DFT results

crystal	space group	case	method	lowest ω$_{opt}$(Γ) (< 0 if imaginary) [cm-1]
Ba$_{2}$SnTiO$_{6}$	Fm-3m, #225	+2% (001) biaxial strain	PET-OMat-S+D3(BJ) (machine-learned potential)	112.3
Ga$_{5}$NSb$_{4}$	Imm2, #44	-	MACE-MPA-0 (machine-learned potential)	-73.01
AlBN$_{2}$	R3m, #160	-2% (0001) biaxial strain	r2SCAN	316.8
AlCu	P-6m2	+0.8% biaxial strain in the (0001) plane	LDA	182.2